Simulation summary

compound, space group, method, volume magnetization μ_0M [T], electron spin polarisation at ε_F [%]
YbRuRhGe2, No. 119, r²SCAN, 0.026, -53